Calculated properties

Calculations on Hf3CO4 (Cmcm) with r2SCAN yield a density of 9.02 g/cm³, an energy above competing phases of 133 meV/atom and a cohesive energy of 7.75 eV/atom.

Calculations on trigonal Y5C18P4 (P-3m1, trigonal) with r2SCAN+rVV10 yield a density of 3.57 g/cm³, an energy above competing phases of 36 meV/atom, a cohesive energy of 7.05 eV/atom and a states at Fermi level of 0.12 per eV per atom.